Within r2SCAN, F on C's site next to P on Si's site in 4H-SiC (P63mc) (4H polytype, charge 0, C1 symmetry, local vibrational mode: the only one, mostly of atoms other than the defect's F and P, in a phonon gap) is found to have a fraction of the mode's kinetic energy on a C atom 1.89 Å from the defect's P atom of 0.66 and a KE(defect P)/KE(mode) of 0.06.
Within r2SCAN, a N interstitial (N_i) in quartz (silicon dioxide) (P3_221) (charge -1, C1 symmetry, local vibrational mode: the only one, mainly a stretch of O-N, in a phonon gap) is found to have a KE(defect N)/KE(mode) of 0.52, a fraction of the mode's kinetic energy on one O atom 1.46 Å from the defect N atom of 0.38, a fraction of the mode's kinetic energy on a Si atom 1.70 Å from the defect's N atom of 0.03 and a tilt of the defect N atom's oscillation direction away from the c-axis of 62 °.
Within r2SCAN, a N interstitial (N_i) in ordered Hf0.5Zr0.5O2 (Pc) (polar orthorhombic phase, Hf and Zr in alternate (001) planes, charge +1, C1 symmetry, local vibrational mode: the only one) is found to have a KE(defect N)/KE(mode) of 0.67, a fraction of the mode's kinetic energy on one O atom 1.40 Å from the defect N atom of 0.26 and a fraction of the mode's kinetic energy on one O atom 1.51 Å from the defect N atom of 0.06.
Within r2SCAN, C on Si's site next to Ti on Si's site in β-Si3N4 (P63/m) (charge +1, C1 symmetry, local vibrational mode: the highest of 2, mainly a stretch of N-C) is found to have a KE(defect C)/KE(mode) of 0.64, a fraction of the mode's kinetic energy on one N atom 1.36 Å from the defect C atom of 0.23, a proportion of the vibrational mode's kinetic energy carried by an N neighbour 1.39 Å away from the C of the defect (greater share of 2 such neighbours) of 0.03, a proportion of the vibrational mode's kinetic energy carried by an N neighbour 1.39 Å away from the C of the defect (lesser share of 2 such neighbours) of 0.03 and a tilt of the defect C atom's oscillation direction away from the c-axis of 35 °.
The S-Sn pair (S_O–Sn_Zn) in wurtzite zinc(II) oxide (charge +2, C3v symmetry, local vibrational mode: the 2nd highest of 2 found about its light atoms, 2-fold degenerate, in a phonon gap) was studied in r2SCAN (remark: further local modes may be missing), where its KE(defect S)/KE(mode) equals 0.75, its kinetic energy fraction of the mode localised on the largest contributor of the 3 Zn neighbours at 2.29 Å from the defect S equals 0.06, its squared amplitude of the normalized mass-weighted eigenvector on a Zn atom 2.29 Å from the defect S, 2nd largest of 3 such values equals 0.06 and its kinetic energy fraction of the mode localised on the 3rd largest contributor of the 3 Zn neighbours at 2.29 Å from the defect S equals 0.06.
Within r2SCAN, a C interstitial (C_i) in diamond cubic silicon (charge 0, C2v symmetry, local vibrational mode: the highest of 2) is found to have a KE(defect C)/KE(mode) of 0.81, a greater of the fractional contributions to the mode kinetic energy from the 2 Si neighbours 1.81 Å away from the C of the defect of 0.09, a mode KE fraction on one Si at 1.81 Å from defect C (lower of 2 values) of 0.07, a fraction of the mode's kinetic energy on a Si atom 1.73 Å from the defect's C atom of 0.03 and an angle of the mode eigenvector to a ⟨110⟩ axis at the defect's carbon atom of 18 °.
Within r2SCAN, the Al-N pair (Al_Hf–N_O) in monoclinic hafnia (charge +3, at a 3-fold site of O, C1 symmetry, local vibrational mode: the highest of 2, mainly a stretch of O-N) is found to have a KE(defect N)/KE(mode) of 0.56, a fraction of the mode's kinetic energy on one O atom 1.30 Å from the defect N atom of 0.37 and a fraction of the mode's kinetic energy on one O atom 1.37 Å from the defect N atom of 0.05.
La on Al's site next to interstitial H in alpha-Al2O3 (R-3c) (charge -1, C1 symmetry, local vibrational mode: the highest of 3) was studied in r2SCAN, where its KE(defect H)/KE(mode) equals 0.97 and its tilt of the defect H atom's oscillation direction away from the c-axis equals 12 °.
S on Ge's site next to Sb on Ge's site in diamond-cubic Ge (Fd-3m) (at the measured lattice, charge +1, C3v symmetry, local vibrational mode: the only one, 2-fold degenerate) was studied in r2SCAN, where its KE(defect S)/KE(mode) equals 0.52, its kinetic energy fraction of the mode localised on the largest contributor of the 3 Ge neighbours at 2.39 Å from the defect S equals 0.08, its squared amplitude of the normalized mass-weighted eigenvector on a Ge atom 2.39 Å from the defect S, 2nd largest of 3 such values equals 0.08 and its kinetic energy fraction of the mode localised on the 3rd largest contributor of the 3 Ge neighbours at 2.39 Å from the defect S equals 0.08.
Within r2SCAN, P on N's site next to interstitial H in wurtzite GaN (P63mc) (charge +1, Cs symmetry, local vibrational mode: the 6th highest of 6 found about its light atoms, mostly of atoms other than the defect's H, in a phonon gap) (remark: the structure may be metastable in r2SCAN) is found to have a fractional contribution to the mode kinetic energy from a P atom in the neighbourhood of the defect of 0.40, a fraction of the mode's kinetic energy on one N atom 1.02 Å from the defect H atom of 0.26, a modal KE fraction (nearby Ga, higher value of 2) of 0.12, a modal KE fraction (nearby Ga, lower value of 2) of 0.04, a fraction of the mode's kinetic energy on a Ga atom 1.88 Å from the defect's H atom of 0.04 and a KE(defect H)/KE(mode) of 0.02.
Within r2SCAN, a vacancy of O next to interstitial H in HfSiO4 (I41/amd) (charge -3, C1 symmetry, local vibrational mode: the highest of 2, mainly a stretch of Hf-H) is found to have a KE(defect H)/KE(mode) of 0.99 and a tilt of the defect H atom's oscillation direction away from the c-axis of 82 °.
An O interstitial (O_i) in beta-gallium(III) oxide (C2/m) (charge 0, at a 3-fold site of O, C1 symmetry, local vibrational mode: the only one, mainly a stretch of O-O) was studied in r2SCAN, where its KE(defect O)/KE(mode) equals 0.52 and its fractional contribution to the kinetic energy of the mode from one oxygen atom located 1.45 Å from the defect oxygen equals 0.48.